With HSEsol+SOC, we obtain for a tetragonal BiSO(100) slab (I4/mmm) (7.8 Å thick) a VBM depth below vacuum of 5.10 eV.
With DFT (r2SCAN), we obtain for the (11-20) surface of K4MgCdSn2 (P-6m2) (5.2 Å film) a VBM depth below vacuum of 2.47 eV.
With MGGAC, we obtain for a rhombohedral Ta₂Mo₅(101̄1) slab (R3̄m) (11.4 Å thick) a DOS near EF (about ±0.2 eV) of 0.711 states/eV per atom.
Calculations on the (100) surface of PbTe3 (P4/nmm) (11.2 Å film) with DFT (r2SCAN) yield a DOS near EF (about ±0.2 eV) of 0.301 states/eV per atom.